Platinum at the beryllium position in orthorhombic BeSiN2 in #33 (sublattice concentration 1/8) was studied in DFT-r2SCAN, where its total magnetic moment per cell equals 2 Bohr magnetons and its largest local magnetic moment (spin contribution) equals 0.902 Bohr magnetons. Within DFT-r2SCAN, a neutral Zn vacancy (4-fold site) in MgZn3Si2O8 in Imm2 (28-atom cell) is found to have a total magnetic moment per cell of 2 Bohr magnetons and a largest local magnetic moment (spin contribution) of 0.332 Bohr magnetons.